Calculated properties

Compound, Space group, System, Functional, dNN(Sb–S) at q = 0 [Å], Antimony displacement from the lattice site in the 0 charge state [Å], dNN(Sb–S) at q = -1 [Å], Antimony displacement from the lattice site in the -1 charge state [Å]
Zn4SeS3, P-43m, "Sb on Zn's site, an ordered alloy", DD-RSH-CAM, 2.59, 0.71, 2.65, 0.74